DFT results

Task: estimate the GGA-PBEsol result for In6Ga12As3Bi2Sb13 (Cm) (close pair) (remark: doubtful: the reference from which the result counts may be unsound).
Answer: interaction energy of the pair (negative for attraction) -0.043 eV

Task: estimate the DFT-LDA result for Sb12P2Se14Te7 (P1) (intermediate pair configuration) (remark: doubtful: it includes the strain energy of another functional's geometry).
Answer: interaction energy of the pair (negative for attraction) 0.046 eV

Q: What does PBEsol+D3 give for Mg8O2AsS5 (Cm) (well-separated dopants) (remark: doubtful: it includes the strain energy of another functional's geometry)?
A: The interaction energy of the pair (negative for attraction) is 0.092 eV.

Task: estimate the MACE-MPA-0 (machine-learned potential) result for LaMo11Ir4 (P1) (well-separated dopants) (remark: doubtful: the cells may differ in a second way, such as a distortion that only some of them made, so their differences needn't come from the stated change).
Answer: interaction energy of the pair (negative for attraction) -0.345 eV

Task: estimate the r²SCAN+SOC result for Ru2Al11Pb (P1) (intermediate pair configuration) (remark: doubtful: it includes the strain energy of another functional's geometry).
Answer: interaction energy of the pair (negative for attraction) -0.243 eV

Q: What does r²SCAN+D4 give for Ag2Cd4Tl2S7Cl (Cm) (dopants close together) (remark: doubtful: it includes the strain energy of another functional's geometry)?
A: The interaction energy of the pair (negative for attraction) is -0.849 eV.

Q: What does BEEF-vdW give for Au2SiSb5Se6 (Cm) (well-separated dopants) (remark: doubtful: it includes the strain energy of another functional's geometry)?
A: The interaction energy of the pair (negative for attraction) is 0.124 eV.

Task: estimate the Stillinger-Weber (force field) result for Zn11CdS2Se10 (P1) (close pair).
Answer: interaction energy of the pair (negative for attraction) 0.031 eV

Task: estimate the optB88-vdW result for ordered Y6PbAs3.5Sb3.5 (P-1) (dopants close together) (remark: doubtful: it includes the strain energy of another functional's geometry).
Answer: interaction energy of the pair (negative for attraction) -0.062 eV

Q: What does AM05 give for Pd7WAl16 (P4/mmm) (well-separated dopants) (remark: doubtful: it includes the strain energy of another functional's geometry)?
A: The interaction energy of the pair (negative for attraction) is -0.154 eV.

Task: estimate the HSE result for In7SnAs5Sb (P1) (well-separated dopants) (remark: doubtful: it includes the strain energy of another functional's geometry).
Answer: interaction energy of the pair (negative for attraction) -0.058 eV

Q: What does GGA-PBEsol give for Ba2Sr2Ge2AsSe7 (P1) (far pair) (remark: doubtful: the reference from which the result counts may be unsound)?
A: The interaction energy of the pair (negative for attraction) is -0.618 eV.

Q: What does rVV10 give for Pt3Pd3S11Cl (Cm) (dopants close together)?
A: The interaction energy of the pair (negative for attraction) is 0.095 eV.

Q: What does HSE give for Ta4Ir4Al7Pb (Fmm2) (close pair) (remark: doubtful: it includes the strain energy of another functional's geometry)?
A: The interaction energy of the pair (negative for attraction) is -0.210 eV.

Task: estimate the r²SCAN+SOC result for Ba7LaBi2Se4 (Pm) (dopants close together) (remark: doubtful: it includes the strain energy of another functional's geometry).
Answer: interaction energy of the pair (negative for attraction) -0.173 eV

Task: estimate the PET-MAD-S 1.6 (machine-learned potential) result for Hg7ZnAsTe7 (Cm) (intermediate pair configuration) (remark: doubtful: the cell, or its vacuum, may be too small for this result).
Answer: interaction energy of the pair (negative for attraction) 0.206 eV

Task: estimate the GGA-PBEsol result for Ti11PbAl4O2 (Pm) (well-separated dopants).
Answer: interaction energy of the pair (negative for attraction) -0.368 eV

Task: estimate the HSE result for HfPb5O8 (P1) (intermediate pair configuration) (remark: doubtful: the reference from which the result counts may be unsound).
Answer: interaction energy of the pair (negative for attraction) 2.404 eV

Task: estimate the HISS result for La4Pt2Pd6Al7Ni (Amm2) (intermediate pair configuration) (remark: doubtful: it includes the strain energy of another functional's geometry).
Answer: interaction energy of the pair (negative for attraction) -0.104 eV

Q: What does PET-MAD-S 1.6 (machine-learned potential) give for Sc3Ru3ZnGa8 (R3m) (dopants close together)?
A: The interaction energy of the pair (negative for attraction) is 0.165 eV.

Task: estimate the r²SCAN result for Co3Ni2ZnSi9 (C2/c) (well-separated dopants) (remark: doubtful: the cell, or its vacuum, may be too small for this result).
Answer: interaction energy of the pair (negative for attraction) 0.172 eV

Q: What does GGA-PBEsol give for HfIn7Bi8 (C2) (far pair) (remark: doubtful)?
A: The interaction energy of the pair (negative for attraction) is -0.082 eV.

Task: estimate the GGA-PBEsol result for Sc6WSi7 (C2/c) (far pair).
Answer: interaction energy of the pair (negative for attraction) -0.148 eV

Q: What does DFT-LDA give for B24AuSi7 (P1) (well-separated dopants) (remark: doubtful: it includes the strain energy of another functional's geometry)?
A: The interaction energy of the pair (negative for attraction) is -0.693 eV.